Calculated properties

gaseous triplet RuH(OC6H5)(tmm)(CO)2, tmm: trimethylenemethane
functional: ωB97X-D3(BJ)
remark: a species has a lower, rearranged form; a species is a high-lying triplet, not what would really form
electric dipole magnitude: 3.76 D

InP [F-43m, cubic], substitutional Sn on the In site at the P-core 90° Shockley partial, Burgers vector 1/6⟨112⟩, line along ⟨110⟩, glide plane (111), core structure: glide set, with the double-period reconstruction, one defect per 16.7 Å of line
functional: DFT-r2SCAN
nearest-neighbour distance of Sn in the bulk, charge state +1: 2.54 Å
net charge on the tin atom from Löwdin population analysis, for the bulk defect with total charge +1: 0.59 e